Simulation summary

crystal & system & functional & remark & result \\
\hline
monoclinic Ga$_{2}$O$_{3}$ & F$_\text{O}$–V$_\text{Ga}$ center, charge +1, spin 3/2, on the Ga site with 4 O at a mean 1.84 Å and the O site with 3 Ga at a mean 1.91 Å, about Cs symmetry, nucleus: Ga with 6 O at 1.91 to 2.06 Å, 3.42 Å from the atom with the most spin, mean of 2 alike & r2SCAN on HSE06 geometries & the ground state is unsure; the sign means little, as η is near 1 & ⁶⁹Ga quadrupole coupling constant 10.2 MHz \\
amorphous In-Ga-Zn oxide (In:Ga:Zn = 10:1:1) & In atom (bonded to 6 O; 3.15 Å from the defect) at an O vacancy holding two H (charge 0; as two H on metals; the missing O was bonded to 2 In, 1 Ga and 1 Zn; nearest metals Ga at 2.2 Å, Zn at 2.2 Å, In at 2.2 Å, In at 2.3 Å and In at 3.6 Å) & DFT-r2SCAN & not checked against measurements; a learned potential made the glass; with the core hole its sign may differ & ΔE$_{B}$(In 1s, initial state) with respect to the pristine-film In average -0.04 eV; initial-state indium 1s core-electron binding energy minus that of the same atom without the defect 0.02 eV \\